DFT results

BaPdS2 (Cmcm, #63), phosphorus incorporated on the sulfur sublattice by r²SCAN+rVV10 with HSE06 band edges -> unpaired electrons (charge +1) 0.00, unpaired electrons (charge 0) 1, unpaired electrons (charge -1) 0.00